| Crystal | Symmetry | Case | Method | Remark | Result |
|---|---|---|---|---|---|
| HfFe4Al8 | I4/mmm | Ga substituting for Al (12-fold site), 1 in 32 | MACE-MPA-0 (machine-learned potential) | - | ΔE_sub 0.3 eV |
| (110)-oriented In3PtSc4 surface | P4/mmm | 11.4 Å thick layer | PBEsol | - | work function 3.8 eV |
| Fe9Se8 | Fm-3m | - | SevenNet-l3i5 (machine-learned potential) | - | formation energy from the elements -0.2 eV per atom |
| (11-20)-oriented CoNi2Si5W surface | P3m1 | 3.7 Å thick layer | PBEsol | - | work function 4.8 eV |
| CuO | P4_2/mmc | Pd_Cu center, with 25% palladium | r2SCAN | - | electronic DOS in a window of about ±0.4 eV centered on the Fermi energy 0.545 states/eV per atom |
| BaO4PbV | Cmcm | - | PBEsol+DMFT | - | largest persistent d-electron local moment in the paramagnet 0.729 Bohr magnetons; largest instantaneous d-shell magnetic moment 1.587 Bohr magnetons; ratio of the quasiparticle effective mass to the band mass 2.084 |
| Mg2Zn2Se3Te | Cm | (010) surface, 10.4 Å film | PBEsol | - | γ_surf 0.4 J/m² |
| CoRu3W4 | Fmmm | - | r2SCAN | - | mean atomic volume 14 Å³ per atom |
| GeLa8Se7 | I4/mmm | Ge_Se^{0} center (site 1 of 3), supercell size: 32 atoms | r2SCAN | - | average outward breathing displacement of the defect's nearest neighbours -0.057 Å; displacement d_max of the most displaced host atom 0.057 Å |
| (110)-oriented CaSnSr surface | F-43m | 10.9 Å thick layer | HSEsol | doubtful: it includes the strain energy of another functional's geometry | γ_surf 0.6 J/m² |
| AsBInP | Pmm2 | V_B^{0} center, supercell size: 32 atoms | r2SCAN | - | electronic DOS in a window of about ±0.4 eV centered on the Fermi energy 0.243 states/eV per atom |
| BaIrRhGa5 | C2/m | - | r²SCAN+SOC | doubtful: it includes the strain energy of another functional's geometry | mixing energy relative to BaIr2Ga5 and BaRh2Ga5 in the Immm structure -1.589 meV/atom |
| (010)-oriented Br3CdTl surface | Pnma | 6.1 Å thick layer | HISS | - | IP 7.7 eV |
| trigonal Bi2Ge2Te5 | - | - | HISS+SOC | - | calculated energy gap between occupied and unoccupied states 0.072 eV |
| BaNb2O6 | Pbam | - | SevenNet-0 (machine-learned potential) | - | Hill-averaged shear modulus GH 48.09 GPa; modulus of elasticity (Hill average) 124.8 GPa; Poisson's ratio (Voigt–Reuss–Hill average) 0.297 |
| AgCu4Ti3 | Pmm2 | V_Cu^{0} center (next to 4 Cu and 8 Ti), supercell size: 32 atoms | rev-vdW-DF2 | - | electronic DOS in a window of about ±0.4 eV centered on the Fermi energy 0.860 states/eV per atom |